DFT results

Ag_Cd in CdCu2 Laves phase (P63/mmc, no. 194) (8.33% Ag) was studied in optB88-vdW, where its average DOS within approximately ±0.4 eV of the Fermi level equals 0.336 states/eV per atom. Cd3Nb2P4 (P-43m, no. 215) was studied in r²SCAN, where its average DOS within approximately ±0.4 eV of the Fermi level equals 0.560 states/eV per atom. VTa2NbSe8 (P-1, no. 2) was studied in r²SCAN (remark: not the ground state), where its average DOS within approximately ±0.4 eV of the Fermi level equals 0.447 states/eV per atom, its spin polarization near EF equals 33.32 %, its largest on-site spin moment equals 2.066 μ_B and its energy relative to the composition-weighted average of NbV3Se8 and NbTa3Se8 in their C2/m forms equals -30.13 meV per atom. Within revTPSS, B_i[0] in VWN2 (P63/mmc, no. 194) (32-atom cell) is found to have an average DOS within approximately ±0.4 eV of the Fermi level of 0.313 states/eV per atom. MnHfBe24 (C2/m, no. 12) was studied in r²SCAN, where its average DOS within approximately ±0.4 eV of the Fermi level equals 0.182 states/eV per atom, its spin polarization near EF equals -0.53 % and its largest on-site spin moment equals 3.176 μ_B. Within PW91, Au_Mg[0] in B2 AuMg (Pm-3m, no. 221) (32-atom cell) is found to have an average DOS within approximately ±0.4 eV of the Fermi level of 0.298 states/eV per atom. Cu_i[0] in Ge2PbC3 (P3m1, no. 156) (24-atom cell) was studied in TPSS, where its average DOS within approximately ±0.4 eV of the Fermi level equals 0.218 states/eV per atom. a (001)-oriented beta-Sn surface (4.0 Å film) was studied in PBE, where its average DOS within approximately ±0.4 eV of the Fermi level equals 0.694 states/eV per atom. CoTiGe (P-62m, no. 189) was studied in PBE, where its average DOS within approximately ±0.4 eV of the Fermi level equals 0.776 states/eV per atom, its spin polarization near EF equals 2.39 % and its largest on-site spin moment equals 0.094 μ_B. Within PBEsol, HfTiN2 (C2) is found to have an average DOS within approximately ±0.4 eV of the Fermi level of 0.385 states/eV per atom. Within PBEsol, Al_Mg in MgCu (Pm-3m, no. 221) (1 in 16) is found to have an average DOS within approximately ±0.4 eV of the Fermi level of 0.293 states/eV per atom. Cd2Al5 (I4/mmm) was studied in LDA, where its average DOS within approximately ±0.4 eV of the Fermi level equals 0.388 states/eV per atom.